Computed values

An F atom (bonded to Si of the surface) of reacted WF6 (split into F5W (on O) and F (on Si)) on a-SiO₂ (4.1 OH/nm²) (adsorbate coverage of 0.69 per nm²) was studied in r²SCAN ΔSCF on r²SCAN+rVV10 geometries (remark: not checked against measurements; one small patch, and a learned potential made the glass; the surface is metastable, as it has a lower form; other products may be lower), where its F 1s BE shift (reference: F attached to W in WF₆ vapor) equals -0.86 eV, its initial-state F 1s chemical shift referenced to W-bonded F in the free WF₆ molecule equals -0.84 eV and its screening contribution to the F 1s binding energy shift with respect to F bound to W in gaseous WF₆ equals -0.02 eV. An F atom (in F4S, which has no bond to the surface; bonded to S; accepting an H bond from O; one of 2 alike) of reacted SF6 (split into F4S (with no bond to the surface) and 2 × F (on Si)) on Si(100)-(2×1), with one OH and one H on each dimer, and every OH on the same side of the row (coverage 0.85 per nm²) was studied in HSE06 ΔSCF on r²SCAN+rVV10 geometries (remark: not checked against measurements; other products may be lower), where its F 1s BE shift (reference: F attached to S in SF₆ vapor) equals -5.07 eV.